r2SCAN run on Ni7MgSb2 (I4/mmm, #139) finished: perceptual lightness L* = 83, CIE 1976 a* coordinate = 0.00, CIELAB b* = 8, chroma (C*ab) = 8
r2SCAN run on MnP-type ZrTe finished: perceptual lightness L* = 71, CIE 1976 a* coordinate = 1, CIELAB b* = 4, chroma (C*ab) = 4
r2SCAN run on Ni2ScLaGe2 (P-3m1, #164) finished: perceptual lightness L* = 71, CIE 1976 a* coordinate = 2, CIELAB b* = -2, chroma (C*ab) = 2
r2SCAN run on Au5Sb (C2/m, #12) finished: perceptual lightness L* = 86, CIE 1976 a* coordinate = -1, CIELAB b* = 5, chroma (C*ab) = 5
r2SCAN run on SnRh2Mg (P4/mmm, #123) finished: perceptual lightness L* = 76, CIE 1976 a* coordinate = 0.00, CIELAB b* = 0.00, chroma (C*ab) = 0.00
r2SCAN run on Zr3HfBN3 (Pm-3m, #221) finished: perceptual lightness L* = 73, CIE 1976 a* coordinate = 2, CIELAB b* = 12, chroma (C*ab) = 12
r2SCAN run on Ag3Cu5 (P4/mmm, #123) finished: perceptual lightness L* = 88, CIE 1976 a* coordinate = 3, CIELAB b* = 7, chroma (C*ab) = 7
r2SCAN run on RhMg6 (Cmcm, #63) finished: perceptual lightness L* = 86, CIE 1976 a* coordinate = 1, CIELAB b* = -2, chroma (C*ab) = 2
r²SCAN+rVV10 run on SrTa3Se6 (P63/mcm) finished: perceptual lightness L* = 65, CIE 1976 a* coordinate = -3, CIELAB b* = 0.00, chroma (C*ab) = 3
r2SCAN run on NiAsTe (Pmn21) finished: perceptual lightness L* = 80, CIE 1976 a* coordinate = 0.00, CIELAB b* = 0.00, chroma (C*ab) = 0.00
r2SCAN run on IrRhMg4La2 (Amm2, #38) finished: perceptual lightness L* = 78, CIE 1976 a* coordinate = -1, CIELAB b* = 1, chroma (C*ab) = 1
r2SCAN run on Ti4CBi2N (P-3m1, #164) finished: perceptual lightness L* = 78, CIE 1976 a* coordinate = 0.00, CIELAB b* = 5, chroma (C*ab) = 5